Computed values

Formula; Space group; measured; Method; Unit cell dimension a [Å]
L12 Pt3Er; -; a = 4.05 Å (ordered Cu3Au type); revPBE+D3; 4.030
Heusler Mn2VAl; Fm-3m; a = 5.897 Å (L2_1); rVV10; 5.825